compound, case, method, remark, "O 1s chemical shift in binding energy, referenced to the average of all O sites in the defect-free film [eV]"
a-InGaZnO4, "O atom (neighbours Zn at 1.94 Å (which has 4 O), Zn at 2.04 Å (4 O), In at 2.16 Å (5 O), In at 2.17 Å (6 O); 3.98 Å from the defect) at an O vacancy (charge 0; the missing O was bonded to 1 In, 1 Ga and 1 Zn; nearest metals Zn at 1.6 Å, Ga at 1.9 Å, In at 1.9 Å, Ga at 2.6 Å and Ga at 3.0 Å)", r2SCAN ΔSCF, not checked against measurements; a learned potential made the glass, -0.76